crystal, symmetry, case, observed, method, remark, result
rutile HfO2, P42/mnm, "(001) surface, 9.6 Å film", HfO2 (phase not stated): electron affinity 2.7 eV, HSE06@PBE, -, E_vac − E_CBM 1.70 eV
ordered Mg0.25Cd0.75S0.5Te0.5(11-20) surface, "R3m, No. 160", 10.8 Å film, -, DFT-PBE, -, ionization energy 5.38 eV
ordered Ta0.5Nb0.5P2, "Cm, No. 8", -, -, PET-OMat-S (machine-learned potential), -, frequency of the lowest Γ-point optical mode (negative values denote imaginary frequencies) 139.4 cm-1
YGa2, -, "(11-20) film, about 8 Å thick, with Li for the outermost Ga", -, DFT-PBE, doubtful, average DOS within approximately ±0.2 eV of the Fermi level 0.985 states/eV per atom
Al8Te3Se3S2, Pm, -, -, PBE+D4, doubtful: it includes the strain energy of another functional's geometry, formation enthalpy -0.55 eV atom⁻¹
PtNiAl2(100) surface, "Pmn21, No. 31", 4.1 Å film, -, DFT-PBEsol, -, mean distance to the closest neighbouring atom 2.430 Å; height difference between the highest and lowest nuclei in the film 2.297 Å; min. internuclear distance 2.362 Å
TiW, Cmmm, -, -, DFT-r2SCAN, -, formation enthalpy 0.01 eV atom⁻¹
Sr2CuAsO6, "Fm-3m, No. 225", "neutral native O interstitial, 40-atom cell", -, DFT-PBEsol, -, average DOS within approximately ±0.4 eV of the Fermi level 0.392 states/eV per atom
ScAgSn, "P31m, No. 157", -, -, DFT (LDA), -, average DOS within approximately ±0.4 eV of the Fermi level 0.321 states/eV per atom
α-SnSe, "Pnma, No. 62", "2D sheet, 4 layers", -, rev-vdW-DF2, -, harmonic mean of the directional hole effective masses 0.273 mₑ
SnSi3CGe3, Cm, "(010) surface, 3.8 Å film", -, DFT-PBEsol, -, workfunction 4.85 eV
Na4IrO4(001) surface, "I4/m, No. 87", 7.1 Å film, -, DFT-r2SCAN, doubtful, net magnetization 0.33 Bohr magnetons per atom
BiRuO3, R3c, "Pd substituting for Ru, 25% Pd", -, DFT-PBE, -, average DOS within approximately ±0.4 eV of the Fermi level 0.533 states/eV per atom
BaSnF4, P4/nmm, "sheet, 1 layer", -, PET-MAD-S 1.6+D3(BJ) (machine-learned potential), -, cleaving energy 0.31 J/m^2
Ta(111) surface, "Im-3m, No. 229", 10.5 Å film, "Ta (Im-3m): mean surface energy 2.5 J/m² (solid-vapor, at the melting point)", EAM (force field), -, surface formation energy 2.53 J/m^2
RhTe2(100) surface, "Pnnm, No. 58", 8.1 Å film, -, DFT-PBE, doubtful: it includes the strain energy of another functional's geometry, surface formation energy 0.79 J/m^2